Q: What does r2SCAN+rVV10 give for YGe3(021)/SiGe(110)?
A: The smallest cross-interface atomic separation is 2.36 Å and the interfacial dipole energy is -0.0333 eV.

Task: estimate the r2SCAN+rVV10 result for titanium digermanide (010)/strontium oxide (100).
Answer: smallest cross-interface atomic separation 1.92 Å and interfacial dipole energy 2.15 eV

Task: estimate the r2SCAN+rVV10 result for Fm-3m Co2MnSi(110) on Pnma CaSnO3(100).
Answer: smallest cross-interface atomic separation 1.78 Å and interfacial dipole energy 0.669 eV

Q: What does r2SCAN+rVV10 give for indium(101)/hexagonal copper aluminum oxide (10-10)?
A: The smallest cross-interface atomic separation is 2.60 Å and the interfacial dipole energy is 0.264 eV.

Q: What does r2SCAN+rVV10 give for niobium disilicide (10-10)/boron arsenide (110)?
A: The smallest cross-interface atomic separation is 2.10 Å and the interfacial dipole energy is -1.52 eV.

Task: estimate the r2SCAN+rVV10 result for Pm-3m FeNi3(100) on Fm-3m SrO(100).
Answer: smallest cross-interface atomic separation 2.11 Å and interfacial dipole energy 3.69 eV

Task: estimate the r2SCAN+rVV10 result for nickel diantimonide (101)/magnesium antimonate (100).
Answer: smallest cross-interface atomic separation 2.00 Å and interfacial dipole energy -1.49 eV

Q: What does r2SCAN+rVV10 give for BiGaO3(100)/silica(001) [P41212]?
A: The smallest cross-interface atomic separation is 1.62 Å.

Q: What does r2SCAN+rVV10 give for Co2MnSn(111)/cubic zinc sulfide (111)A?
A: The smallest cross-interface atomic separation is 2.12 Å and the interfacial dipole energy is 0.216 eV.

Task: estimate the r2SCAN+rVV10 result for LaRh(010)/indium arsenide (100), fit 2.
Answer: smallest cross-interface atomic separation 2.54 Å and interfacial dipole energy -1.40 eV

Task: estimate the r2SCAN+rVV10 result for V3Sn(110)/barium zirconate (110).
Answer: smallest cross-interface atomic separation 1.85 Å and interfacial dipole energy 1.11 eV

Task: estimate the r2SCAN+rVV10 result for Fm-3m Ir(100) on P63mc AlN(10-10), fit 2.
Answer: smallest cross-interface atomic separation 2.10 Å and interfacial dipole energy 1.18 eV

Task: estimate the r2SCAN+rVV10 result for P6422 TaSi2(10-10) on Pm-3m ScF3(110).
Answer: smallest cross-interface atomic separation 1.79 Å and interfacial dipole energy -2.02 eV

Task: estimate the r2SCAN+rVV10 result for HoRh(110)/boron arsenide (110).
Answer: smallest cross-interface atomic separation 2.28 Å and interfacial dipole energy -0.908 eV

Q: What does r2SCAN+rVV10 give for gold(111)/titanium dioxide (101) [I41/amd]?
A: The smallest cross-interface atomic separation is 2.44 Å and the interfacial dipole energy is 0.103 eV.

Q: What does r2SCAN+rVV10 give for scandium dodecaboride (100)/4H silicon carbide (11-20)?
A: The smallest cross-interface atomic separation is 1.58 Å and the interfacial dipole energy is -0.0745 eV.